Computed values

Calculations on a neutral Tc atom interacting with a neutral Ba atom in vacuum (head-on impact, CM-frame energies, lowest electronic state obtained) with scalar-relativistic MP2 (remark: not checked against measurements; less sure, as one determinant describes the pair poorly; far from CCSD(T), as second order isn't enough) yield a distance of closest approach (at 1 eV) of 1.900 Å and a distance of closest approach (at 3 eV) of 1.816 Å.

With r²SCAN-D4//ωB97X-D3(BJ), we obtain for gaseous SiF2Br2 (name: dibromodifluorosilane) (remark: not checked against measurements) an adiabatic electron affinity of 1.06 eV and an anion vertical detachment energy of 2.90 eV.

With DD-PBE0 on HSE06 geometries, we obtain for nitrogen at the oxygen position (N_O) in rutile GeO2 (charge +2, spin 1/2, about C1 symmetry, nucleus: N with 1 O at 1.41 Å and 2 Ge at 1.86 to 2.04 Å, part of the defect and with the most spin) (remark: this charge is never the stable one) an isotropic ¹⁴N hyperfine coupling a of 45.2 MHz, an axial ¹⁴N hyperfine coupling b (A∥ = a + 2b) of 42.7 MHz, a quadrupole coupling eQVzz/h of ¹⁴N of -5.15 MHz and a net spin on the atom (in its Voronoi cell) of 0.789 electrons.

With HSE06-D3(BJ)//r²SCAN+rVV10, we obtain for the reaction O-H* + HfCp(NMe2)3 → O-Hf(C5H5)(NMe2)2* + HNMe2 (HfCp(NMe2)3 = (cyclopentadienyl)tris(dimethylamido)hafnium) at a full inhibitor layer of methanethiol (bound by MeSH + OH* → CH3S* + H2O; 3.3 per nm²) on amorphous HfO2 with 6.7 OH per nm² (1.19 nm² cell) (remark: not checked against measurements; a spectator ligand has slipped on or left its metal; one patch of a glass that a learned potential made; the top may be a constrained point on the way into the layer) a transition-state energy (relative to the separated reactants) of 0.56 eV, an activation barrier (from the adsorbed state) of 1.78 eV and a shift of the transition-state energy by the inhibitor (inhibited less uninhibited surface, each at its best site) of 2.31 eV.

Calculations on carbon at a substitutional site neighboring an interstitial hydrogen atom (C_Si–H_i) in diamond cubic Si [Fd-3m, cubic] (charge +1, C3v symmetry, local vibrational mode: the 3rd highest of 4, 2-fold degenerate) with RPBE at r²SCAN's lattice yield a harmonic wavenumber (64-site cell) of 609 cm-1.

With RPBE on rescaled rev-vdW-DF2 geometries, we obtain for one Ga atom filling a single Si vacancy in the top atomic layer of the Si-terminated (10-12) facet of NbSi2 (remark: the same calculation in rev-vdW-DF2 missed its lab check on pure metals) a substitution energy (Ga taken from gaseous GaH3 minus 3/2 H2, Si returned to solid Si) of -0.82 eV and a segregation energy (from the like site 4.1 Å deep, negative if this site is favored) of -0.25 eV.

With ωB97M-V/C-PCM//B3LYP-D4, we obtain for the Si–N scission of a water-solvated silicon nitride cluster (Si(OH)3-NHSi(OH)3) by HF in combination with the H3O⁺ cation (reactants plus 3 explicit H2O, preformed etchant complex conc. 1 M, associative mechanism) (remark: this method missed its lab check; the change with temperature is unreliable; ωB97M-V's Si-N barriers are far below those from measured etch rates) a log10 of the Eyring rate per bond in s⁻¹ (80 °C, 1 mol/L of preassociated etchant) of 9.4.

With rev-vdW-DF2, we obtain for the reaction Ru(EtCp)(dmpd)* → Ru(CH3C(CH2)CHC(CH2)CH2)(EtCp)* + H* on Ru(10-15) (dmpd: 2,4-dimethylpentadienyl) (remark: the barrier may be far too high, as the path may not begin at the reactant's lowest pose) a C-H distance in the transition state (breaking bond) of 1.41 Å, a magnitude of the transition state's imaginary frequency (rigid slab) of 833 cm-1, a net Bader charge on the adsorbate in the transition state of -0.40 e and a zero-point correction to the forward barrier of -0.13 eV.

Calculations on SiH2Cl2 adsorbed at the Ni-terminated (100) face of δ-Ni2Si, with axes b < a < c with rev-vdW-DF2 yield a shortest bond from adsorbate Si to surface Ni of 2.31 Å, a shortest bond from adsorbate H to surface Ni of 1.52 Å, a Cl-Si bond length within the adsorbate of 2.08 Å and a Si-H bond length within the adsorbate of 1.79 Å.

Calculations on the reaction MoCl5 → MoCl4* + Cl* at a full inhibitor layer of tris(dimethylamino)(methyl)silane (bound by SiMe(NMe2)3 → SiC5H15N2* + C2H6N*; 1.3 per nm²) on bare (110) face of molybdenum (cell footprint 1.54 nm²) with optB88-vdW//r²SCAN+rVV10 (remark: not checked against measurements; the inhibitors move aside, over an unknown barrier) yield a reaction energy (from the separated reactants to the adsorbed products) of -2.29 eV.

With r²SCAN+rVV10, we obtain for the etch step HCl(g) → Cl (on 1 Si) + H (on 1 Co and 1 Si) (HCl breaking its H-Cl bond) on bare CoSi2(111), ending in a Si-Co-Si trilayer (1.10 nm² cell) a Cl-H distance at the transition state (a bond that the reaction breaks) of 1.43 Å and a lower bound on the transition state's imaginary frequency of 405 cm-1.

With HSE, we obtain for Mg on Be's site in wurtzite BeO [P63mc] (charge -2) a distance from Mg to O (the 2 nearest O) of 1.83 Å, a stretching force constant between Mg and O (the 2 nearest O) of 14.6 eV/Å², a distance from Mg to O (the 3rd nearest O) of 1.87 Å, a stretching force constant between Mg and O (the 3rd nearest O) of 11.0 eV/Å², a distance from Mg to O (the 4th nearest O) of 1.90 Å and a stretching force constant between Mg and O (the 4th nearest O) of 9.1 eV/Å².